TiCl4 adsorbate on a clean ZrN(100) substrate (intact molecule, surface coverage 0.73 nm^-2) was studied in r2SCAN+rVV10 (remark: this method missed its lab check), where its adsorption energy E_ads (negative = exothermic) equals -5.93 eV. Within DFT (PBEsol), HfO2:Ca (Pca2₁, 6.25% cation-site substitution, 3.12% of O sites vacant for charge balance) ((111) layer strained biaxially by 0%, random alloy modelled by a single Hf30Ca2O62 SQS, no domain walls, long axis as 1 and polarization direction as 3, fluorite taken as the nonpolar reference) (remark: not checked against measurements) is found to have an elastic tensor component C11 of 355 GPa, an elastic tensor component C22 of 363 GPa, an elastic tensor component C33 of 369 GPa, an elastic tensor component C23 of 125 GPa, an elastic tensor component C13 of 116 GPa and an elastic tensor component C12 of 143 GPa. Within RPBE//rev-vdW-DF2, the reaction 3 CoSi2(s) + [CoCl2]2(g) → 5 CoSi(s) + SiCl4(g) (remark: this method missed its lab check, putting depositions too far uphill) is found to have a reaction energy (electronic) of -5.32 eV, a Gibbs free energy of reaction at 200 °C and 1 bar partial pressure of each gas of -4.83 eV, a Gibbs free energy of reaction at 300 °C and 1 bar partial pressure of each gas of -4.74 eV and a Gibbs free energy of reaction at 400 °C and 1 bar partial pressure of each gas of -4.64 eV. the gas-phase DEA reaction GeH3(OH) + e⁻ → GeH2(OH)⁻ + H was studied in ωB97M-V//ωB97X-D3(BJ) (remark: not checked against measurements), where its reaction threshold energy from thermochemistry at 0 K equals 1.76 eV.